We ran r2SCAN on CrTiC in P6̄2m, #189 and found that its absolute value of the nuclear quadrupole coupling constant of chromium is 10.3 MHz and its highest zero-field quadrupole resonance frequency of the Cr nuclei is 5.14 MHz.
When Ir₆MnCr in P6̄m2, #187 is calculated with r2SCAN, the absolute value of the nuclear quadrupole coupling constant of manganese is 8.49 MHz and the highest zero-field quadrupole resonance frequency of the Mn nuclei is 2.44 MHz.
When LuLa₂Se₃ in P3̄m1, #164 is calculated with r2SCAN+rVV10, the absolute value of the nuclear quadrupole coupling constant of lutetium is 104 MHz and the highest zero-field quadrupole resonance frequency of the Lu nuclei is 22.3 MHz.
When Sr2TiNbO6 in C2/m is calculated with r2SCAN+U, the absolute value of the nuclear quadrupole coupling constant of titanium is 0.589 MHz, the highest zero-field quadrupole resonance frequency of the Ti nuclei is 0.122 MHz, the principal component of the electric field gradient at the niobium site is 0.33 ×10²¹ V/m², the Nb quadrupolar asymmetry parameter ηQ is 0.59, the absolute value of the nuclear quadrupole coupling constant of niobium is 2.57 MHz and the highest zero-field quadrupole resonance frequency of the Nb nuclei is 0.416 MHz.
When AlHf₃Sc₂ in Cmmm, #65 is calculated with r2SCAN, the absolute value of the nuclear quadrupole coupling constant of aluminum is 2.28 MHz and the highest zero-field quadrupole resonance frequency of the Al nuclei is 0.683 MHz.
When MnCs₂Te₃ in Cmcm, #63 is calculated with r2SCAN+rVV10, the absolute value of the nuclear quadrupole coupling constant of manganese is 35.5 MHz and the highest zero-field quadrupole resonance frequency of the Mn nuclei is 10.0 MHz.
When Nb₃ScS₆ in P6₃22, #182 is calculated with r2SCAN, the absolute value of the nuclear quadrupole coupling constant of sulfur is 3.46 MHz and the highest zero-field quadrupole resonance frequency of the S nuclei is 1.87 MHz.
When Rh₆CrV in P6̄m2, #187 is calculated with r2SCAN, the absolute value of the nuclear quadrupole coupling constant of chromium is 0.733 MHz and the highest zero-field quadrupole resonance frequency of the Cr nuclei is 0.366 MHz.
When VTaTh₂N₆ in P2₁/c, #14 is calculated with r2SCAN, the absolute value of the nuclear quadrupole coupling constant of tantalum is 562 MHz, the highest zero-field quadrupole resonance frequency of the Ta nuclei is 114 MHz, the principal component of the electric field gradient at the vanadium site is 1.60 ×10²¹ V/m², the V quadrupolar asymmetry parameter ηQ is 0.88, the absolute value of the nuclear quadrupole coupling constant of vanadium is 2.01 MHz and the highest zero-field quadrupole resonance frequency of the V nuclei is 0.394 MHz.
When La2MnPt4Sb3 in P-4m2 is calculated with r2SCAN, the absolute value of the nuclear quadrupole coupling constant of manganese is 11.4 MHz and the highest zero-field quadrupole resonance frequency of the Mn nuclei is 3.42 MHz.
We ran r2SCAN on PtPdBa in Imma, #74 and found that its absolute value of the nuclear quadrupole coupling constant of palladium is 228 MHz and its highest zero-field quadrupole resonance frequency of the Pd nuclei is 68.3 MHz.
We ran r2SCAN on Zn₆CuCa in P4/mmm, #123 and found that its absolute value of the nuclear quadrupole coupling constant of copper is 8.53 MHz and its highest zero-field quadrupole resonance frequency of the Cu nuclei is 4.26 MHz.
When GaAg₃Sr in I4mm, #107 is calculated with r2SCAN, the absolute value of the nuclear quadrupole coupling constant of gallium is 3.88 MHz and the highest zero-field quadrupole resonance frequency of the Ga nuclei is 1.94 MHz.
When GaIr₂BaP in I4mm, #107 is calculated with r2SCAN, the absolute value of the nuclear quadrupole coupling constant of gallium is 9.41 MHz, the highest zero-field quadrupole resonance frequency of the Ga nuclei is 4.71 MHz, the principal component of the electric field gradient at the phosphorus site is -0.68 ×10²¹ V/m² and the P quadrupolar asymmetry parameter ηQ is 0.00.
When MnNbB₄ in P6/mmm, #191 is calculated with r2SCAN, the absolute value of the nuclear quadrupole coupling constant of manganese is 17.1 MHz, the highest zero-field quadrupole resonance frequency of the Mn nuclei is 5.14 MHz, the principal component of the electric field gradient at the boron site is 0.64 ×10²¹ V/m², the B quadrupolar asymmetry parameter ηQ is 0.00, the absolute value of the nuclear quadrupole coupling constant of boron is 0.631 MHz and the highest zero-field quadrupole resonance frequency of the B nuclei is 0.316 MHz.
When Mg2Pd4AuSb in R-3m is calculated with r2SCAN, the absolute value of the nuclear quadrupole coupling constant of antimony is 46.3 MHz and the highest zero-field quadrupole resonance frequency of the Sb nuclei is 13.9 MHz.